Calculated properties

Task: estimate the DFT (r2SCAN) result for W3MoS7O [Pm] (remark: doubtful: it includes the strain energy of another functional's geometry).
Answer: excess enthalpy over a mechanical mixture of Pmm2 W3MoS8 and Pmm2 W3MoO8 39.44 meV atom⁻¹

Q: What does DFT (r2SCAN) give for W3MoS4O4 [Pm] (remark: doubtful: it includes the strain energy of another functional's geometry)?
A: The excess enthalpy over a mechanical mixture of Pmm2 W3MoS8 and Pmm2 W3MoO8 is 46.20 meV atom⁻¹.